atomic Al adsorbed on Al-terminated Al3Ta(110) by rev-vdW-DF2 => shortest Al-Al bond length at the adsorbate/surface interface 2.67 Å
Al(N(CH3)2)3Cl on Al/Rh-terminated RhAl(110) by rev-vdW-DF2 => shortest Al-Al bond length at the adsorbate/surface interface 3.12 Å, d_min(Al–Rh), adsorbate Al to surface Rh 3.12 Å, d_min(N–Al), adsorbate N to surface Al 2.07 Å, d_min(N–Rh), adsorbate N to surface Rh 2.35 Å, max. Al-N bond length (adsorbate) 1.94 Å, max. C-N bond length (adsorbate) 1.49 Å